According to DFT (r2SCAN), TaMoN (P4/nmm, #129) has a plasma energy of 5.5 eV, a root mean square Fermi speed of 0.79 ×10⁶ m/s, a coupling weighted logarithmic mean phonon energy of 22 meV, a coupling weighted root mean square phonon energy of 31 meV, a lambda times mean square phonon energy of 380 meV² and a phonon energy below which half of lambda lies of 20 meV.
At the DFT (r2SCAN) level, WC-type RuB shows a plasma energy (a) of 6.8 eV and a plasma energy (c) of 3.8 eV.